Simulation summary

zinc-blende CdTe in F-43m
functional: Boltzmann equation in r2SCAN+rVV10
lattice thermal conductivity anisotropy ratio κ_max/κ_min at 300 K (BTE, r2SCAN): 1.00
worst-direction phonon thermal conductivity kph at 300 K (Boltzmann transport, r2SCAN): 5.39 W/(m K)
average frequency-normalised phonon broadening at 300 K from r2SCAN including dispersion interactions: 2.7 %
Tr(κL)/3 at 300 K from DFT (r2SCAN) and the Boltzmann transport equation: 5.39 W/(m K)
measured: thermal conductivity = 0.06 W/(cm K) (300 K)

NOF in P212121
functional: optB86b-vdW
net magnetic moment μ: 0.0 μ_B/atom

orthorhombic Al2 Mo3 Nb3 in Pmm2, spin-orbit: if heavy
functional: r²SCAN
r2SCAN resistivity of a square wire of width 8 nm at 300 K, including any spin-orbit correction: 109.9 μΩ cm

tetragonal Cu2 Ge2 Y1 in I4/mmm
functional: GGA-PBEsol
ρ_calc: 7.35 g cm⁻³
energy relative to the most stable decomposition products: -49 meV per atom
density of states at the Fermi level: 0.24 per eV per atom

Ge3AsP2 in C2/m, (20-1) surface
functional: r2SCAN+D4
VBM depth below vacuum: 5.3 eV

CuAu-ordered Ga0.5Al0.5As in P-4m2
functional: HSE
net magnetic moment μ: 0.0 μ_B/atom

FeCoSn2 in P2/m
functional: GGA-PBEsol
largest atom-resolved magnetic moment: 1.83 μ_B
spontaneous magnetization: 0.00 T
absolute DOS spin polarization at EF: 0.00 %
E(lowest non-FM order) − E(FM): -21 meV per magnetic atom

K2HfTe3 in C2/m
functional: HSE
calculated band gap: 2.0 eV

tetragonal Cu1 Hg1 S2 in I-42d
functional: HSE
largest atom-resolved magnetic moment: 0.21 μ_B
spontaneous magnetization: 0.08 T

PdS in P42/mmc
functional: r²SCAN
shear modulus G: 21 GPa
modulus of elasticity: 60 GPa

CdInAsS in R3m
functional: HSE
calculated band gap: 0.9 eV

hexagonal Rb3 S2 Se1 in P-62m
functional: HSE
calculated band gap: 2.1 eV

GdCuO2 in R-3m
functional: r²SCAN
net magnetic moment μ: 0.0 μ_B/atom

Y2CTe in P63/mmc
functional: r²SCAN
shear modulus G: 61 GPa
modulus of elasticity: 151 GPa

tetragonal Al1 Cd1 In1 Te4 in I-4
functional: HSE06+D3
calculated band gap: 2.0 eV

orthorhombic C1 N2 Ti3 in Immm
functional: revTPSS
average volume per atom: 10 Å3/atom